First-principles data

RhPt2Au (space group R-3m) | r2SCAN | site-resolved magnetic moment (Rh): 1.26 μB | site-resolved magnetic moment (Pt): 0.39 μB
Mo4Cr2Zn3C3 (space group C2/c) | r2SCAN | site-resolved magnetic moment (Cr): 1.81 μB
Na3NpF8 (space group I4/mmm) | r2SCAN+U | site-resolved magnetic moment (Np): 1.79 μB
NaPuWMoO8 (space group I-4) | r2SCAN+U | site-resolved magnetic moment (Pu): 4.47 μB
K2MgUTe4 (space group P2/m) | r2SCAN+rVV10 | site-resolved magnetic moment (U): 2.22 μB
Pd2PtCu (space group Cmcm) | r2SCAN | site-resolved magnetic moment (Pd): 0.18 μB | site-resolved magnetic moment (Pt): 0.26 μB | site-resolved magnetic moment (Cu): 0.04 μB
LaCeO2Se (space group P3m1) | r2SCAN | site-resolved magnetic moment (Ce): 0.91 μB
AgSn4(PO4)6 (space group P-1) | r2SCAN | site-resolved magnetic moment (Ag): 0.42 μB